NbTiV2Si4 (#47), -2% equibiaxial strain in (010)
functional: PET-OMat-S (machine-learned potential)
elastic strain energy: 11.45 meV atom⁻¹
⟨σ∥⟩ (tension positive): -6.836 GPa

ordered Cd0.5Zn0.5O (#156), +1% equibiaxial strain in (0001)
functional: PET-OMat-S (machine-learned potential)
elastic strain energy: 1.310 meV atom⁻¹
⟨σ∥⟩ (tension positive): 1.403 GPa

SrMgSe2 (R-3m), -2.25% biaxial strain in the (0001) plane
functional: PET-MAD-S 1.6 (machine-learned potential)
elastic strain energy: 8.800 meV atom⁻¹
⟨σ∥⟩ (tension positive): -2.569 GPa

TiOCl (#59), (001) biaxial strain, ε∥ = +3%, ε⊥ = 0
functional: LDA
remark: doubtful
elastic strain energy: 18.00 meV atom⁻¹